According to LDA, the ordered PbSe0.5Te0.5(11-20) surface in R-3m, #166 (thickness t = 8.9 Å) has an EA of 4.02 eV. According to PBE, the Ag2CuAl2(001) surface in Immm, #71 (thickness t = 13.6 Å) (remark: doubtful) has a density of electronic states g(E) within roughly 0.2 eV on either side of the Fermi level of 0.486 states/eV per atom. At the PBE level, the A-type Lu2O3(0001) surface (thickness t = 17.3 Å) shows a theoretical minimum direct band gap of 3.946 eV. Measurements on bulk Lu2O3 (Ia-3) find a band gap of 5.5 eV. According to r2SCAN, a Ge atom occupying an Al lattice site in AlN (doped at 1 in 36, biaxially strained by +2.4% in the (0001) plane) has a theoretical largest Eg near the Fermi energy of 3.215 eV and a theoretical energy gap between occupied and unoccupied states of 0.228 eV. As measured, undoped AlN (2H, P63mc) has a band gap of 6.2 eV (300 K).